{"formula": "C4H6N4O", "sg": "P21/c", "xc": "r²SCAN+rVV10", "electron effective mass for density of states calculations [mₑ]": 7.4, "effective conduction band density of states (300 K) [per cm³]": 5e+20, "ΔE to next CB [eV]": 0.00, "effective mass of holes [mₑ]": 4.1, "density-of-states mass m_d* for holes [mₑ]": 6.2, "300 K effective density of valence-band states N_V [per cm³]": 3.9e+20}
{"formula": "B12 H12 Sr1", "sg": "P31c", "xc": "r2SCAN", "electron effective mass for density of states calculations [mₑ]": 1.2, "effective conduction band density of states (300 K) [per cm³]": 3.3e+19, "ΔE to next CB [eV]": 0.08, "effective mass of holes [mₑ]": 6.5, "density-of-states mass m_d* for holes [mₑ]": 16, "300 K effective density of valence-band states N_V [per cm³]": 1.7e+21}
{"formula": "Ag1 Cl6 Na1 Zn2", "sg": "C2/c", "xc": "r²SCAN+rVV10", "electron effective mass for density of states calculations [mₑ]": 0.39, "effective conduction band density of states (300 K) [per cm³]": 6.1e+18, "ΔE to next CB [eV]": 1.39, "effective mass of holes [mₑ]": 4.3, "density-of-states mass m_d* for holes [mₑ]": 4.4, "300 K effective density of valence-band states N_V [per cm³]": 2.3e+20}
{"formula": "La1 O8 Pu1 Y2", "sg": "Cmmm", "xc": "r2SCAN", "electron effective mass for density of states calculations [mₑ]": 14, "effective conduction band density of states (300 K) [per cm³]": 1.4e+21, "energy difference from the first conduction band to the next with the same spin [eV]": 0.00, "effective mass of holes [mₑ]": 1.0, "density-of-states mass m_d* for holes [mₑ]": 4.3, "300 K effective density of valence-band states N_V [per cm³]": 2.3e+20}
{"formula": "F1 O1 Rb3", "sg": "C2/c", "xc": "r²SCAN+rVV10", "electron effective mass for density of states calculations [mₑ]": 0.51, "effective conduction band density of states (300 K) [per cm³]": 9e+18, "ΔE to next CB [eV]": 1.38, "effective mass of holes [mₑ]": 25, "density-of-states mass m_d* for holes [mₑ]": 16, "300 K effective density of valence-band states N_V [per cm³]": 1.5e+21}
{"formula": "As2 Ca1 Li4", "sg": "R-3m", "xc": "r2SCAN", "electron effective mass for density of states calculations [mₑ]": 1.4, "effective conduction band density of states (300 K) [per cm³]": 4.2e+19, "ΔE to next CB [eV]": 0.99, "effective mass of holes [mₑ]": 0.50, "density-of-states mass m_d* for holes [mₑ]": 1.1, "300 K effective density of valence-band states N_V [per cm³]": 2.8e+19}
{"formula": "C10H14O", "sg": "Cmc21", "xc": "r²SCAN+rVV10", "electron effective mass for density of states calculations [mₑ]": 3.9, "effective conduction band density of states (300 K) [per cm³]": 1.9e+20, "ΔE to next CB [eV]": 0.00, "effective mass of holes [mₑ]": 3.2, "density-of-states mass m_d* for holes [mₑ]": 4.2, "300 K effective density of valence-band states N_V [per cm³]": 2.1e+20}
{"formula": "O9 V5", "sg": "P1", "xc": "r²SCAN+U", "electron effective mass for density of states calculations [mₑ]": 5.8, "effective conduction band density of states (300 K) [per cm³]": 3.5e+20, "energy difference from the first conduction band to the next with the same spin [eV]": 0.02, "opposite-spin CB edge relative to the overall CB minimum [eV]": 0.88, "effective mass of holes [mₑ]": 3.0, "density-of-states mass m_d* for holes [mₑ]": 2.4}
{"formula": "Ca1 Cu1 Mg30 O32", "sg": "P4/mmm", "xc": "r2SCAN", "electron effective mass for density of states calculations [mₑ]": 10, "effective conduction band density of states (300 K) [per cm³]": 8.4e+20, "energy difference from the first conduction band to the next with the same spin [eV]": 2.88, "effective mass of holes [mₑ]": 45, "density-of-states mass m_d* for holes [mₑ]": 8.2, "300 K effective density of valence-band states N_V [per cm³]": 5.9e+20}
{"formula": "Ba1 F6 Si1", "sg": "R-3m", "xc": "r2SCAN", "electron effective mass for density of states calculations [mₑ]": 0.69, "effective conduction band density of states (300 K) [per cm³]": 1.4e+19, "ΔE to next CB [eV]": 0.92, "effective mass of holes [mₑ]": 4.4, "density-of-states mass m_d* for holes [mₑ]": 8.4, "300 K effective density of valence-band states N_V [per cm³]": 6.1e+20}
{"formula": "O6 Sc1 W1 Y1", "sg": "P-31c", "xc": "r2SCAN", "electron effective mass for density of states calculations [mₑ]": 7.6, "effective conduction band density of states (300 K) [per cm³]": 5.2e+20, "ΔE to next CB [eV]": 0.02, "effective mass of holes [mₑ]": 4.6, "density-of-states mass m_d* for holes [mₑ]": 14, "300 K effective density of valence-band states N_V [per cm³]": 1.3e+21}
{"formula": "NASICON-type AgHf2(PO4)3", "xc": "r2SCAN", "electron effective mass for density of states calculations [mₑ]": 0.76, "effective conduction band density of states (300 K) [per cm³]": 1.7e+19, "ΔE to next CB [eV]": 0.67, "effective mass of holes [mₑ]": 4.4, "density-of-states mass m_d* for holes [mₑ]": 7.4, "300 K effective density of valence-band states N_V [per cm³]": 5.1e+20}
{"formula": "beta-Pb3V2O8", "xc": "r2SCAN", "electron effective mass for density of states calculations [mₑ]": 4.3, "effective conduction band density of states (300 K) [per cm³]": 2.2e+20, "ΔE to next CB [eV]": 0.01, "effective mass of holes [mₑ]": 4.2, "density-of-states mass m_d* for holes [mₑ]": 5.9, "300 K effective density of valence-band states N_V [per cm³]": 3.6e+20}
{"formula": "YPtF7", "sg": "P21/c", "xc": "r2SCAN", "electron effective mass for density of states calculations [mₑ]": 9.1, "effective conduction band density of states (300 K) [per cm³]": 6.9e+20, "ΔE to next CB [eV]": 0.00, "effective mass of holes [mₑ]": 8.2, "density-of-states mass m_d* for holes [mₑ]": 14, "300 K effective density of valence-band states N_V [per cm³]": 1.3e+21}
{"formula": "Fe5 O12 Y3", "sg": "Ia-3d", "xc": "r²SCAN+U", "electron effective mass for density of states calculations [mₑ]": 0.71, "effective conduction band density of states (300 K) [per cm³]": 1.5e+19, "energy difference from the first conduction band to the next with the same spin [eV]": 0.57, "opposite-spin CB edge relative to the overall CB minimum [eV]": 0.60, "effective mass of holes [mₑ]": 1.7, "density-of-states mass m_d* for holes [mₑ]": 2.0}
{"formula": "C14H14N2O2S", "sg": "P-1", "xc": "r²SCAN+rVV10", "electron effective mass for density of states calculations [mₑ]": 3.8, "effective conduction band density of states (300 K) [per cm³]": 1.9e+20, "ΔE to next CB [eV]": 0.10, "effective mass of holes [mₑ]": 8.9, "density-of-states mass m_d* for holes [mₑ]": 11, "300 K effective density of valence-band states N_V [per cm³]": 9e+20}
{"formula": "O9 P3 Tl1 Zn1", "sg": "Pbcm", "xc": "r2SCAN", "electron effective mass for density of states calculations [mₑ]": 1.2, "effective conduction band density of states (300 K) [per cm³]": 3.4e+19, "ΔE to next CB [eV]": 0.00, "effective mass of holes [mₑ]": 6.5, "density-of-states mass m_d* for holes [mₑ]": 8.0, "300 K effective density of valence-band states N_V [per cm³]": 5.6e+20}
{"formula": "Cl1 O1 Pa1", "sg": "R-3m", "xc": "r²SCAN+rVV10", "electron effective mass for density of states calculations [mₑ]": 5.7, "effective conduction band density of states (300 K) [per cm³]": 3.4e+20, "energy difference from the first conduction band to the next with the same spin [eV]": 0.05, "effective mass of holes [mₑ]": 9.5, "density-of-states mass m_d* for holes [mₑ]": 7.0, "300 K effective density of valence-band states N_V [per cm³]": 4.6e+20}
{"formula": "C13H16O4S2", "sg": "P21", "xc": "r²SCAN+rVV10", "electron effective mass for density of states calculations [mₑ]": 14, "effective conduction band density of states (300 K) [per cm³]": 1.3e+21, "ΔE to next CB [eV]": 0.00, "effective mass of holes [mₑ]": 11, "density-of-states mass m_d* for holes [mₑ]": 15, "300 K effective density of valence-band states N_V [per cm³]": 1.4e+21}
{"formula": "RbNa2Pu2O7", "sg": "Cmcm", "xc": "r2SCAN", "electron effective mass for density of states calculations [mₑ]": 3.2, "effective conduction band density of states (300 K) [per cm³]": 1.4e+20, "energy difference from the first conduction band to the next with the same spin [eV]": 0.00, "opposite-spin CB edge relative to the overall CB minimum [eV]": 0.74, "effective mass of holes [mₑ]": 4.9, "density-of-states mass m_d* for holes [mₑ]": 5.2}
{"formula": "Fe4 Mg1 O16 P4", "sg": "Pm", "xc": "r²SCAN+U", "electron effective mass for density of states calculations [mₑ]": 13, "effective conduction band density of states (300 K) [per cm³]": 1.2e+21, "energy difference from the first conduction band to the next with the same spin [eV]": 0.06, "opposite-spin CB edge relative to the overall CB minimum [eV]": 2.25, "density-of-states mass m_d* for holes [mₑ]": 17, "300 K effective density of valence-band states N_V [per cm³]": 1.8e+21}
{"formula": "Cr1 La1 O6 Te1", "sg": "P-31c", "xc": "r²SCAN+U", "electron effective mass for density of states calculations [mₑ]": 1.2, "effective conduction band density of states (300 K) [per cm³]": 3.3e+19, "energy difference from the first conduction band to the next with the same spin [eV]": 0.07, "effective mass of holes [mₑ]": 9.6, "density-of-states mass m_d* for holes [mₑ]": 9.9, "300 K effective density of valence-band states N_V [per cm³]": 7.8e+20}
{"formula": "Al1 Ca1 In1 S4", "sg": "Cmcm", "xc": "r2SCAN", "electron effective mass for density of states calculations [mₑ]": 0.34, "effective conduction band density of states (300 K) [per cm³]": 5e+18, "ΔE to next CB [eV]": 0.58, "effective mass of holes [mₑ]": 1.4, "density-of-states mass m_d* for holes [mₑ]": 3.4, "300 K effective density of valence-band states N_V [per cm³]": 1.6e+20}
{"formula": "Br6 Na3 Y1", "sg": "P21/c", "xc": "r²SCAN+rVV10", "electron effective mass for density of states calculations [mₑ]": 8.5, "effective conduction band density of states (300 K) [per cm³]": 6.3e+20, "ΔE to next CB [eV]": 0.00, "effective mass of holes [mₑ]": 2.5, "density-of-states mass m_d* for holes [mₑ]": 3.1, "300 K effective density of valence-band states N_V [per cm³]": 1.4e+20}
{"formula": "Ca3 O1 Te2", "sg": "C2/c", "xc": "r²SCAN+rVV10", "electron effective mass for density of states calculations [mₑ]": 1.2, "effective conduction band density of states (300 K) [per cm³]": 3.3e+19, "ΔE to next CB [eV]": 0.06, "effective mass of holes [mₑ]": 1.2, "density-of-states mass m_d* for holes [mₑ]": 2.6, "300 K effective density of valence-band states N_V [per cm³]": 1e+20}
{"formula": "C13H10O4", "sg": "P-1", "xc": "r²SCAN+rVV10", "electron effective mass for density of states calculations [mₑ]": 4.7, "effective conduction band density of states (300 K) [per cm³]": 2.6e+20, "ΔE to next CB [eV]": 0.04, "effective mass of holes [mₑ]": 2.4, "density-of-states mass m_d* for holes [mₑ]": 4.4, "300 K effective density of valence-band states N_V [per cm³]": 2.3e+20}
{"formula": "SrBe2AsP", "sg": "I4mm", "xc": "r2SCAN", "electron effective mass for density of states calculations [mₑ]": 0.89, "effective conduction band density of states (300 K) [per cm³]": 2.1e+19, "ΔE to next CB [eV]": 0.08, "effective mass of holes [mₑ]": 0.37, "density-of-states mass m_d* for holes [mₑ]": 1.3, "300 K effective density of valence-band states N_V [per cm³]": 3.5e+19}
{"formula": "Ca2 Ce1 Hf1 N4", "sg": "P2/m", "xc": "r2SCAN", "electron effective mass for density of states calculations [mₑ]": 0.90, "effective conduction band density of states (300 K) [per cm³]": 2.1e+19, "ΔE to next CB [eV]": 0.04, "effective mass of holes [mₑ]": 0.68, "density-of-states mass m_d* for holes [mₑ]": 0.74, "300 K effective density of valence-band states N_V [per cm³]": 1.6e+19}
{"formula": "C14H30N2O14", "sg": "P-1", "xc": "r²SCAN+rVV10", "electron effective mass for density of states calculations [mₑ]": 10, "effective conduction band density of states (300 K) [per cm³]": 8.1e+20, "ΔE to next CB [eV]": 0.32, "effective mass of holes [mₑ]": 4.2, "density-of-states mass m_d* for holes [mₑ]": 7.2, "300 K effective density of valence-band states N_V [per cm³]": 4.8e+20}
{"formula": "Cu1 F6 K1 Ra1", "sg": "P312", "xc": "r2SCAN", "electron effective mass for density of states calculations [mₑ]": 45, "effective conduction band density of states (300 K) [per cm³]": 7.6e+21, "energy difference from the first conduction band to the next with the same spin [eV]": 0.00, "density-of-states mass m_d* for holes [mₑ]": 40, "300 K effective density of valence-band states N_V [per cm³]": 6.4e+21, "E(VB) − E(VB−1) in the spin channel of the valence-band maximum [eV]": 0.00}
{"formula": "LiSrLaS3", "sg": "Pnma", "xc": "r2SCAN", "electron effective mass for density of states calculations [mₑ]": 0.92, "effective conduction band density of states (300 K) [per cm³]": 2.2e+19, "ΔE to next CB [eV]": 0.36, "effective mass of holes [mₑ]": 1.3, "density-of-states mass m_d* for holes [mₑ]": 1.7, "300 K effective density of valence-band states N_V [per cm³]": 5.3e+19}
{"formula": "Cu2AlF6", "sg": "Pnnm", "xc": "r2SCAN", "electron effective mass for density of states calculations [mₑ]": 24, "effective conduction band density of states (300 K) [per cm³]": 3e+21, "energy difference from the first conduction band to the next with the same spin [eV]": 0.00, "opposite-spin CB edge relative to the overall CB minimum [eV]": 2.07, "effective mass of holes [mₑ]": 29, "density-of-states mass m_d* for holes [mₑ]": 19}